Relaxed structures from a DFT study of cyclo[CH2CH2CHCHCH] adsorbed on Al/Ru-terminated RuAl(110)

They can include metastable forms and reference structures, such as a clean host or a free molecule. Learned potentials proposed many of the starting structures, and made any amorphous part.

A slab (Al32C5H7Ru32), relaxed in rev-vdW-DF2 with the first 32 atoms held:
76
Lattice="10.3674 0 0 -3.4558 9.7744 0 0 0 22.5" pbc="T T F"
Ru 0.864 1.222 6
Al 3.456 1.222 6
Ru 6.048 1.222 6
Al 8.639 1.222 6
Al 0 3.665 6
Ru 2.592 3.665 6
Al 5.184 3.665 6
Ru 7.776 3.665 6
Ru -0.864 6.109 6
Al 1.728 6.109 6
Ru 4.32 6.109 6
Al 6.912 6.109 6
Al -1.728 8.553 6
Ru 0.864 8.553 6
Al 3.456 8.553 6
Ru 6.048 8.553 6
Al 0 0 8.116
Ru 2.592 0 8.116
Al 5.184 0 8.116
Ru 7.776 0 8.116
Ru -0.864 2.444 8.116
Al 1.728 2.444 8.116
Ru 4.32 2.444 8.116
Al 6.912 2.444 8.116
Al -1.728 4.887 8.116
Ru 0.864 4.887 8.116
Al 3.456 4.887 8.116
Ru 6.048 4.887 8.116
Ru -2.592 7.331 8.116
Al 0 7.331 8.116
Ru 2.592 7.331 8.116
Al 5.184 7.331 8.116
Ru 0.873 1.223 10.21
Al 3.462 1.225 10.213
Ru 6.059 1.218 10.212
Al -0.015 3.642 10.211
Ru 2.582 3.673 10.202
Al 5.177 3.669 10.205
Ru 7.781 3.665 10.201
Ru -0.857 6.101 10.215
Al 1.731 6.113 10.21
Ru 4.315 6.112 10.203
Al 6.912 6.11 10.216
Al -1.726 8.545 10.201
Ru 0.865 8.542 10.196
Al 3.472 8.567 10.241
Ru 6.038 8.559 10.231
Al 8.645 1.223 10.299
Al 0.02 0.02 12.262
Al 5.172 0.009 12.287
Al 1.733 2.436 12.308
Ru 4.316 2.466 12.301
Al 6.923 2.461 12.257
Ru 0.84 4.878 12.278
Al 3.418 4.898 12.338
Ru 6.009 4.886 12.298
Ru -2.566 7.333 12.299
Al 0.016 7.315 12.343
Ru 2.579 7.327 12.305
Al 5.181 7.309 12.324
Ru -0.847 9.747 12.292
Al 8.598 4.891 12.357
Ru -0.874 2.494 12.496
Ru 4.353 9.751 12.532
H 6.809 0.329 13.998
C 9.068 0.142 14.366
C -0.468 1.384 14.394
H 0.571 1.332 14.73
C 9.049 2.511 14.656
C 7.696 0.497 14.824
H 6.058 8.995 14.753
H 6.828 2.543 14.915
H -0.903 3.409 15.118
C 7.731 1.983 15.22
H 3.834 9.589 15.585
H 7.777 2.043 16.324

A slab (Al32C5H7Ru32), relaxed in rev-vdW-DF2 with the first 32 atoms held:
76
Lattice="10.3674 0 0 -3.4558 9.7744 0 0 0 22.5" pbc="T T F"
Ru 0.864 1.222 6
Al 3.456 1.222 6
Ru 6.048 1.222 6
Al 8.639 1.222 6
Al 0 3.665 6
Ru 2.592 3.665 6
Al 5.184 3.665 6
Ru 7.776 3.665 6
Ru -0.864 6.109 6
Al 1.728 6.109 6
Ru 4.32 6.109 6
Al 6.912 6.109 6
Al -1.728 8.553 6
Ru 0.864 8.553 6
Al 3.456 8.553 6
Ru 6.048 8.553 6
Al 0 0 8.116
Ru 2.592 0 8.116
Al 5.184 0 8.116
Ru 7.776 0 8.116
Ru -0.864 2.444 8.116
Al 1.728 2.444 8.116
Ru 4.32 2.444 8.116
Al 6.912 2.444 8.116
Al -1.728 4.887 8.116
Ru 0.864 4.887 8.116
Al 3.456 4.887 8.116
Ru 6.048 4.887 8.116
Ru -2.592 7.331 8.116
Al 0 7.331 8.116
Ru 2.592 7.331 8.116
Al 5.184 7.331 8.116
Ru 0.863 1.225 10.212
Al 3.459 1.226 10.236
Ru 6.035 1.227 10.201
Al 8.638 1.206 10.206
Al 0.012 3.677 10.207
Ru 2.602 3.655 10.199
Ru 7.782 3.664 10.204
Ru -0.879 6.117 10.201
Al 1.713 6.102 10.208
Ru 4.318 6.112 10.21
Al 6.888 6.084 10.248
Ru 6.061 8.544 10.203
Al -1.724 8.557 10.232
Ru 0.868 8.552 10.213
Al 3.464 8.566 10.211
Al 5.189 3.675 10.252
Ru 2.605 0.005 12.31
Ru 7.788 0.001 12.307
Al 5.188 0.051 12.349
Ru -0.814 2.421 12.276
Al 6.966 2.435 12.257
Al 1.775 2.454 12.342
Ru 0.843 4.893 12.305
Al 3.412 4.925 12.253
Al 8.63 4.861 12.303
Al -0.029 7.333 12.348
Al 5.165 7.34 12.312
Ru 7.76 7.3 12.304
Ru 2.559 7.366 12.282
Al -3.435 9.743 12.346
Ru 4.359 2.503 12.404
Ru 6.011 4.901 12.633
H 4.6 2.647 14.34
C 4.901 3.761 14.275
C 6.303 4.068 14.562
H 3.1 5.013 14.71
H 7.086 3.34 14.791
C 6.33 5.487 14.777
H 4.603 6.853 15.029
H 7.25 6.004 15.06
C 4.066 4.707 15.154
C 5.011 5.906 15.419
H 3.817 4.186 16.096
H 5.164 6.052 16.504

A slab (Al32C5H7Ru32), relaxed in rev-vdW-DF2 with the first 32 atoms held:
76
Lattice="10.3674 0 0 -3.4558 9.7744 0 0 0 22.5" pbc="T T F"
Ru 0.864 1.222 6
Al 3.456 1.222 6
Ru 6.048 1.222 6
Al 8.639 1.222 6
Al 0 3.665 6
Ru 2.592 3.665 6
Al 5.184 3.665 6
Ru 7.776 3.665 6
Ru -0.864 6.109 6
Al 1.728 6.109 6
Ru 4.32 6.109 6
Al 6.912 6.109 6
Al -1.728 8.553 6
Ru 0.864 8.553 6
Al 3.456 8.553 6
Ru 6.048 8.553 6
Al 0 0 8.116
Ru 2.592 0 8.116
Al 5.184 0 8.116
Ru 7.776 0 8.116
Ru -0.864 2.444 8.116
Al 1.728 2.444 8.116
Ru 4.32 2.444 8.116
Al 6.912 2.444 8.116
Al -1.728 4.887 8.116
Ru 0.864 4.887 8.116
Al 3.456 4.887 8.116
Ru 6.048 4.887 8.116
Ru -2.592 7.331 8.116
Al 0 7.331 8.116
Ru 2.592 7.331 8.116
Al 5.184 7.331 8.116
Ru 0.853 1.223 10.219
Al 3.46 1.219 10.214
Ru 6.054 1.22 10.211
Al 8.642 1.234 10.24
Al -0.003 3.669 10.185
Ru 2.588 3.675 10.218
Al 5.177 3.666 10.194
Ru 7.773 3.669 10.222
Ru -0.868 6.111 10.221
Al 1.717 6.103 10.239
Ru 4.309 6.117 10.212
Al 6.898 6.119 10.215
Ru 0.869 8.547 10.21
Al -1.731 8.559 10.193
Al 3.453 8.555 10.207
Ru 6.037 8.56 10.212
Al 5.177 0.004 12.349
Al 10.342 0.039 12.349
Al 1.823 2.378 12.272
Al 6.973 2.423 12.335
Ru 4.378 2.457 12.292
Al 3.414 4.898 12.348
Ru 6.005 4.856 12.29
Al 8.559 4.947 12.277
Al 0.04 7.281 12.333
Ru 2.617 7.349 12.301
Al 5.211 7.312 12.349
Ru -2.578 7.384 12.29
Ru -0.858 9.715 12.293
Ru 4.311 9.745 12.302
Ru -0.777 2.505 12.43
Ru 0.839 4.787 12.43
C -0.527 4.056 14.334
C -0.588 2.615 14.581
C 0.816 4.58 14.581
H -1.404 4.683 14.554
H 1.202 1.342 14.879
H 2.602 3.299 14.881
H 8.85 2.22 15.002
H 0.892 5.588 15
C 0.701 2.222 15.313
C 1.605 3.487 15.314
H 0.446 1.942 16.35
H 1.784 3.818 16.352

A slab (Al32C5H7Ru32), relaxed in rev-vdW-DF2 with the first 32 atoms held:
76
Lattice="10.3674 0 0 -3.4558 9.7744 0 0 0 22.5" pbc="T T F"
Ru 0.864 1.222 6
Al 3.456 1.222 6
Ru 6.048 1.222 6
Al 8.639 1.222 6
Al 0 3.665 6
Ru 2.592 3.665 6
Al 5.184 3.665 6
Ru 7.776 3.665 6
Ru -0.864 6.109 6
Al 1.728 6.109 6
Ru 4.32 6.109 6
Al 6.912 6.109 6
Al -1.728 8.553 6
Ru 0.864 8.553 6
Al 3.456 8.553 6
Ru 6.048 8.553 6
Al 0 0 8.116
Ru 2.592 0 8.116
Al 5.184 0 8.116
Ru 7.776 0 8.116
Ru -0.864 2.444 8.116
Al 1.728 2.444 8.116
Ru 4.32 2.444 8.116
Al 6.912 2.444 8.116
Al -1.728 4.887 8.116
Ru 0.864 4.887 8.116
Al 3.456 4.887 8.116
Ru 6.048 4.887 8.116
Ru -2.592 7.331 8.116
Al 0 7.331 8.116
Ru 2.592 7.331 8.116
Al 5.184 7.331 8.116
Ru 0.844 1.239 10.198
Al 3.444 1.202 10.207
Ru 6.046 1.232 10.229
Al 0.016 3.687 10.212
Ru 2.607 3.655 10.211
Al 5.2 3.686 10.209
Ru 7.801 3.654 10.202
Ru -0.877 6.118 10.207
Al 1.717 6.093 10.228
Ru 4.297 6.119 10.205
Al 6.899 6.087 10.211
Ru 0.883 8.536 10.195
Ru 6.059 8.541 10.225
Al -1.712 8.573 10.207
Al 3.476 8.577 10.249
Al 8.616 1.177 10.252
Al 0.005 0.017 12.291
Ru 2.589 0.001 12.315
Al 5.171 0.012 12.273
Al 1.711 2.434 12.342
Al 6.902 2.442 12.314
Ru -0.864 2.474 12.273
Ru 4.284 2.47 12.275
Ru 0.856 4.873 12.322
Al 3.453 4.908 12.341
Ru 6.049 4.881 12.318
Al 8.632 4.892 12.342
Ru -2.559 7.327 12.277
Al 0.019 7.335 12.335
Ru 2.577 7.329 12.314
Al 5.203 7.324 12.29
Ru 4.319 9.764 12.622
H 2.572 7.517 14.356
C 4.597 8.514 14.489
C 7.009 0.764 14.642
C 8.309 0.151 14.665
H 5.408 7.795 14.671
H 6.893 1.829 14.869
H 1.527 9.637 14.855
H 9.249 0.621 14.955
C 3.207 8.179 15.024
C 2.554 9.562 15.252
H 3.273 7.592 15.957
H 2.482 9.768 16.337

A slab (Al32C5H7Ru32), relaxed in rev-vdW-DF2 with the first 32 atoms held:
76
Lattice="10.3674 0 0 -3.4558 9.7744 0 0 0 22.5" pbc="T T F"
Ru 0.864 1.222 6
Al 3.456 1.222 6
Ru 6.048 1.222 6
Al 8.639 1.222 6
Al 0 3.665 6
Ru 2.592 3.665 6
Al 5.184 3.665 6
Ru 7.776 3.665 6
Ru -0.864 6.109 6
Al 1.728 6.109 6
Ru 4.32 6.109 6
Al 6.912 6.109 6
Al -1.728 8.553 6
Ru 0.864 8.553 6
Al 3.456 8.553 6
Ru 6.048 8.553 6
Al 0 0 8.116
Ru 2.592 0 8.116
Al 5.184 0 8.116
Ru 7.776 0 8.116
Ru -0.864 2.444 8.116
Al 1.728 2.444 8.116
Ru 4.32 2.444 8.116
Al 6.912 2.444 8.116
Al -1.728 4.887 8.116
Ru 0.864 4.887 8.116
Al 3.456 4.887 8.116
Ru 6.048 4.887 8.116
Ru -2.592 7.331 8.116
Al 0 7.331 8.116
Ru 2.592 7.331 8.116
Al 5.184 7.331 8.116
Ru 0.89 1.21 10.201
Al 3.472 1.243 10.213
Ru 6.063 1.21 10.21
Al 8.656 1.242 10.209
Al -0.012 3.643 10.21
Al 5.173 3.647 10.227
Ru 2.579 3.674 10.207
Ru 7.753 3.675 10.205
Ru -0.853 6.098 10.226
Al 1.744 6.129 10.208
Ru 4.339 6.092 10.196
Al 6.932 6.133 10.248
Al 3.444 8.532 10.207
Ru 0.845 8.57 10.198
Ru 6.046 8.562 10.229
Al -1.752 8.508 10.253
Ru 2.592 0.029 12.275
Ru 7.74 0.025 12.275
Al 10.358 0.002 12.311
Ru -0.862 2.44 12.318
Al 1.721 2.447 12.342
Ru 4.312 2.429 12.322
Al 6.91 2.462 12.34
Al -1.709 4.883 12.291
Ru 0.898 4.882 12.277
Al 3.474 4.89 12.336
Ru 6.033 4.881 12.311
Al 0.006 7.348 12.29
Ru 2.591 7.331 12.316
Al 5.174 7.341 12.275
Al 1.71 9.765 12.342
Ru 7.771 7.319 12.622
H 6.08 5.031 14.352
C 8.076 6.084 14.494
C 6.971 8.076 14.639
H -1.46 5.389 14.678
C -2.079 7.503 14.668
H 4.971 7.115 14.862
H 6.82 9.138 14.861
C 6.694 5.709 15.024
H -1.154 8.002 14.957
C 6.002 7.071 15.254
H 6.772 5.119 15.956
H 5.929 7.276 16.339
